Q: What does SevenNet-0 (machine-learned potential) give for TiZn$_{6}$ (0001) (R$\bar{3}$m, rhombohedral) (film thickness 6.9 Å)?
A: The surface formation energy is 0.8 J/m^2.

Q: What does MACE-MPA-0 (machine-learned potential) give for IrRh$_{4}$In$_{5}$ (110) (P4/mmm, tetragonal) (film thickness 8.8 Å)?
A: The surface formation energy is 1.1 J/m^2.

Q: What does PBEsol give for BaCdAsF (100) (P4/nmm, tetragonal) (film thickness 6.6 Å)?
A: The surface formation energy is 0.7 J/m^2.

Q: What does PBEsol give for Ti$_{2}$CoIn (100) (C2/m, monoclinic) (film thickness 18.5 Å)?
A: The surface formation energy is 1.8 J/m^2.

Task: estimate the PET-MAD-S 1.6 (machine-learned potential) result for PtSi$_{2}$ (110) (Pnnm, orthorhombic) (film thickness 12.3 Å).
Answer: surface formation energy 1.6 J/m^2

Task: estimate the r2SCAN+rVV10 result for YbNi$_{4}$P$_{2}$ (001) (P4$_{2}$/mnm, tetragonal) (film thickness 3.5 Å) (remark: doubtful: it includes the strain energy of another functional's geometry).
Answer: surface formation energy 2.1 J/m^2

Task: estimate the r2SCAN+SOC result for the (10-10) surface of Sc3Ru2IrAl3 (P-62m) (11.7 Å film).
Answer: surface formation energy 1.7 J/m^2

Task: estimate the HSEsol result for Rh$_{4}$Ni (110) (I4/m, tetragonal) (film thickness 12.5 Å) (remark: doubtful: it includes the strain energy of another functional's geometry).
Answer: surface formation energy 3.0 J/m^2

Q: What does HSE06 give for Mn$_{5}$Ga$_{6}$ (010) (Immm, orthorhombic) (film thickness 9.2 Å) (remark: doubtful: it includes the strain energy of another functional's geometry)?
A: The surface formation energy is 1.0 J/m^2.

Task: estimate the HSE06 result for Ti$_{2}$AlC (11$\bar{2}$0) (R3m, rhombohedral) (film thickness 4.5 Å) (remark: doubtful: it includes the strain energy of another functional's geometry).
Answer: surface formation energy 2.7 J/m^2

Task: estimate the r2SCAN result for BiTeS$_{2}$O (101) (P4/nmm, tetragonal) (film thickness 11.3 Å).
Answer: surface formation energy 0.4 J/m^2

Task: estimate the PET-MAD-S 1.6 (machine-learned potential) result for the (111) surface of K2Po (Fm-3m) (4.8 Å film).
Answer: surface formation energy 0.2 J/m^2

Task: estimate the PBEsol result for BeZnTe$_{2}$ (010) (Cm, monoclinic) (film thickness 4.1 Å).
Answer: surface formation energy 0.3 J/m^2

Q: What does PET-OMat-S (machine-learned potential) give for Sr$_{2}$MgIn$_{2}$ (100) (P4/mbm, tetragonal) (film thickness 11.9 Å)?
A: The surface formation energy is 0.5 J/m^2.

Q: What does PET-OMat-S (machine-learned potential) give for HfIrAl$_{2}$ (010) (Cmcm, orthorhombic) (film thickness 19.1 Å)?
A: The surface formation energy is 1.6 J/m^2.

Q: What does HSE06 give for the (001) surface of Pd5Al2 (C2/c) (7.1 Å film) (remark: doubtful: it includes the strain energy of another functional's geometry)?
A: The surface formation energy is 1.6 J/m^2.

Task: estimate the BLYP result for IrCo$_{2}$Cu$_{2}$Al$_{5}$ (010) (C2/m, monoclinic) (film thickness 8.0 Å) (remark: doubtful: it includes the strain energy of another functional's geometry).
Answer: surface formation energy 1.3 J/m^2

Task: estimate the LDA result for the (100) surface of BaPt2Zn4 (P42/mnm) (11.8 Å film) (remark: doubtful: it includes the strain energy of another functional's geometry).
Answer: surface formation energy 1.7 J/m^2

Q: What does PBEsol give for ZrNbSb (001) (I4/mmm, tetragonal) (film thickness 7.4 Å)?
A: The surface formation energy is 1.1 J/m^2.

Task: estimate the HSE06 result for the (110) surface of Ta4WCr (P4/mmm) (4.5 Å film) (remark: doubtful: it includes the strain energy of another functional's geometry).
Answer: surface formation energy 2.9 J/m^2

Q: What does r2SCAN give for Ti$_{5}$VIr$_{6}$ (001) (Immm, orthorhombic) (film thickness 18.2 Å)?
A: The surface formation energy is 2.7 J/m^2.

Q: What does vdW-DF-cx give for Cs$_{2}$NaVO$_{4}$ (010) (P2$_{1}$/m, monoclinic) (film thickness 9.2 Å) (remark: doubtful: it includes the strain energy of another functional's geometry)?
A: The surface formation energy is 0.6 J/m^2.

Q: What does PET-OMat-S (machine-learned potential) give for the (001) surface of ScAgTe2 (P-421m) (13.7 Å film)?
A: The surface formation energy is 0.2 J/m^2.

Task: estimate the r2SCAN result for Li$_{3}$CeSb$_{2}$ (10$\bar{1}$0) (P$\bar{3}$m1, trigonal) (film thickness 3.9 Å).
Answer: surface formation energy 0.9 J/m^2